Computed values

When Hg1 Te5 Zn4 in I-4m2 is calculated with Stillinger-Weber (force field), the elastic stiffness c44 is 20.65 GPa, the ν_VRH is 0.333, the longitudinal sound velocity vl (polycrystalline) is 3.446 km s⁻¹, the aggregate shear-wave velocity VS is 1.722 km s⁻¹ and the Debye temperature from elastic wave velocities is 186.4 K.
When a neutral Po interstitial in NiPo in P63/mmc (32-atom cell) is calculated with r2SCAN-L, the density of states N(E) averaged over approximately EF ± 0.4 eV is 0.683 states/eV per atom.
We ran GAM on ZrW2MoSe8 in Pmm2 (remark: doubtful: it includes the strain energy of another functional's geometry) and found that its ΔHf is -0.22 eV atom⁻¹.
We ran HSE12s on a Cd_In center in Ag2 In1 Mg8 in Imm2 (1 out of 4) and found that its density of states N(E) averaged over approximately EF ± 0.4 eV is 0.280 states/eV per atom.
When Ga1 Mg1 Pt5 in P4/mmm is calculated with DFT (PBEsol), the density of states N(E) averaged over approximately EF ± 0.4 eV is 0.767 states/eV per atom.
We ran r2SCAN+SOC on a neutral v_C center (next to 1 Ge and 3 Si) in C1 Ge1 Si3 in Cm (simulation box of 40 atoms) and found that its density of states N(E) averaged over approximately EF ± 0.4 eV is 0.137 states/eV per atom.
We ran DFT (PBEsol) on an O_N center in Ga2 N1 V3 in P4132 (1 out of 4) and found that its density of states N(E) averaged over approximately EF ± 0.4 eV is 0.690 states/eV per atom.
We ran optB88-vdW on S3 Se1 Sn1 Sr2 in Ama2 and found that its computed largest Eg near the Fermi energy is 2.155 eV and its computed gap between the highest occupied and lowest unoccupied levels is 2.155 eV.
When a neutral Hf_i center in Hf1 Pb1 Se4 Tl2 in C2/c (pure-element reservoirs, 32-atom supercell) is calculated with hybrid DFT (HSE06) (remark: doubtful: it includes the strain energy of another functional's geometry), the defect formation enthalpy ΔHf is 2.42 eV.
We ran DFT (PBEsol) on a neutral Li_i center in As1 O6 Pb1 Pt1 in P312 (pure-element reservoirs, 27-atom supercell) and found that its defect formation enthalpy ΔHf is -3.08 eV.
When the (110) surface of AgBiSF2 in Cmcm (11.0 Å film) is calculated with SG4 (remark: doubtful: it includes the strain energy of another functional's geometry), the surface energy is 0.24 J m⁻².
We ran MGGAC on a (11-20)-oriented Ag1 Bi6 Pt1 surface in R-3 (d_slab = 3.5 Å) and found that its workfunction is 4.61 eV.